Computed values

Mg<sub>3</sub>Se<sub>5</sub>Sn<sub>3</sub>Te (P3m1) was studied in MACE-MPA-0 (machine-learned potential) (remark: without LO-TO splitting), where its highest phonon wavenumber at q = 0 (without LO–TO splitting) equals 274 cm-1. Mo<sub>3</sub>SSe<sub>4</sub>Te (Cm) (biaxially strained by -1.2% in the (100) plane) was studied in rVV10 (remark: without LO-TO splitting), where its highest phonon wavenumber at q = 0 (without LO–TO splitting) equals 375 cm-1.